With DFT (r2SCAN), we obtain for GaTlF₆ (space group No. 148) a modulus of rigidity of 26 GPa and a Young's modulus of 61 GPa. With DFT (r2SCAN), we obtain for tetragonal inverse spinel SnMg₂O₄ a modulus of rigidity of 75 GPa and a Young's modulus of 193 GPa. Calculations on Ga₈Co₅ (space group No. 123) with DFT (r2SCAN) yield a modulus of rigidity of 76 GPa and a Young's modulus of 190 GPa. Calculations on BiSnTe (space group P-3m1) with r2SCAN+rVV10 yield a modulus of rigidity of 32 GPa and a Young's modulus of 78 GPa. Calculations on AlLiO₂ (space group No. 92) with DFT (r2SCAN) yield a modulus of rigidity of 55 GPa and a Young's modulus of 139 GPa. With DFT (PBEsol), we obtain for Pd₃S (space group No. 63) a modulus of rigidity of 47 GPa and a Young's modulus of 127 GPa. Calculations on Sn₂PbPo₃ (space group No. 139) with r2SCAN+rVV10 yield a modulus of rigidity of 27 GPa and a Young's modulus of 68 GPa. With DFT (r2SCAN), we obtain for Nb3B2 (space group P4/mbm) a modulus of rigidity of 178 GPa and a Young's modulus of 429 GPa.